Calculated properties

According to r2SCAN+rVV10, pyridine adsorbed on α-quartz SiO2(0001) with 9.7 F per nm² (coverage 0.70 per nm², intact) has a shortest bond from adsorbate N to surface Si of 2.05 Å.